Calculated properties

compound & space group & system & experimental value & theory & remark & result \\
\hline
PbSi$_{6}$C$_{4}$Ge$_{3}$ & R3m & - & - & LDA & - & average DOS within approximately ±0.4 eV of the Fermi level 0.238 states/eV per atom \\
Ga$_{3}$AlN$_{4}$ & P3m1 & - & Al0.25Ga0.75N (alloy, amorphous): optical gap = 4.1 eV (film, from transmission cutoff near 300 nm, UV-visible transmission) & GW (G₀W₀@PBE) & - & calculated E$_{gap}$ 3.60 eV \\
CSi$_{3}$ & R3m & (0001) biaxial strain, ε = -2.4% & - & optB86b-vdW & - & average DOS within approximately ±0.2 eV of the Fermi level 0.218 states/eV per atom; mean Fermi velocity ⟨v$_{F}$⟩ 7.743 10⁵ m/s \\
GaAlS$_{3}$ & Cm & - & - & PW91 & - & E$_{form}$ -0.83 eV/atom \\
KBiZr$_{2}$O$_{6}$ & P4/mmm & - & - & HSE06@PBE & - & calculated E$_{gap}$ 3.56 eV \\
Ba$_{2}$MgIrO$_{6}$ & Fm$\bar{3}$m & at a pressure of 10 GPa & - & GGA-PBE & not the ground state & unit-cell edge length a 7.984 Å; density 7.662 g/cm3; mean nearest-neighbor separation 2.130 Å; d$_{min}$(O–first shell) 1.943 Å; maximum first-shell bond length around oxygen 2.049 Å; relative change in volume ΔV/V$_{0}$ -6.867 % \\
HfNbGe$_{4}$ & F222 & (001) biaxial strain, ε = -3% & - & PBE+rVV10L & - & average DOS within approximately ±0.2 eV of the Fermi level 0.295 states/eV per atom \\
GaB2As3 & Imm2 & +0.5% biaxial strain in the (001) plane & - & PW91 & - & electron effective mass 0.28 mₑ \\
CdZnSe2 & I-42d & - & - & r²SCAN & - & stiffness matrix element C33 73.22 GPa; stiffness matrix element C44 30.93 GPa; ν$_{H}$ 0.334; polycrystalline longitudinal sound velocity 4.001 km s⁻¹; transverse sound velocity v$_{t}$ of the polycrystalline aggregate 1.996 km s⁻¹; Debye temperature derived from elastic moduli 226.7 K \\
FeI$_{2}$O$_{6}$ & P2$_{1}$ & - & - & r²SCAN & - & largest on-site spin moment 3.650 μ_B \\
Ca$_{2}$NF & P$\bar{3}$m1 & - & - & PET-MAD-S 1.6 (machine-learned potential) & - & V/N 15.6 Å3/atom \\
Hf2VN3 & P-3m1 & -1.2% biaxial strain in the (11-20) plane & - & r²SCAN & - & strain along the (11$\bar{2}$0) plane normal 1.494 % \\
SnZrSe$_{4}$ & I$\bar{4}$ & (001) biaxial strain, ε = +1% & - & r²SCAN & - & strain along the (001) plane normal -1.092 % \\
BAlSb$_{2}$ & P3m1 & - & - & r²SCAN & - & V/N 23.7 Å3/atom \\
Ca$_{3}$SrS & Pm$\bar{3}$m & - & - & AM05 & - & E$_{form}$ -0.70 eV/atom \\
ZrVSi$_{2}$ & Pmc2$_{1}$ & - & - & LAK & doubtful: it includes the strain energy of another functional's geometry & E$_{form}$ -0.52 eV/atom \\
B$_{3}$N$_{2}$Sb & P6$_{3}$/mmc & - & - & rVV10 & - & density 3.500 g/cm3; mean nearest-neighbor separation 1.817 Å; unit-cell edge length a 3.147 Å; ⟨d$_{NN}$⟩ (Sb site, 3-fold coordination) 1.817 Å \\
Mg$_{2}$SiGeN$_{4}$ & Pc & (010) biaxial strain, ε = -0.75% & - & HSE06@PBE & - & calculated smallest direct gap 5.063 eV \\
CaLaAuSi3 & Amm2, no. 38 & - & - & TPSS & doubtful & average DOS within approximately ±0.4 eV of the Fermi level 0.391 states/eV per atom \\
Cu$_{2}$PbZrS$_{4}$ & Pm & - & - & GGA-PBEsol & doubtful: the gap is so narrow that the bands may be inverted & electron effective mass 0.92 mₑ \\
SbTiO$_{3}$ & R3m & - & - & GGA-PBEsol & - & E$_{form}$ -2.08 eV/atom \\
Cd$_{3}$HgZnTe$_{5}$ & Cm & - & - & GGA-PBEsol & without LO-TO splitting & maximum zone-center phonon frequency (no LO-TO splitting) 174 cm^-1 \\
In$_{2}$SbBi & P4mm & - & - & PBE+D3(BJ) & - & V/N 28.5 Å3/atom \\
Cd2Sb2O7 & Fd-3m & - & - & r²SCAN & doubtful: it includes the strain energy of another functional's geometry & E$_{form}$ -1.60 eV/atom \\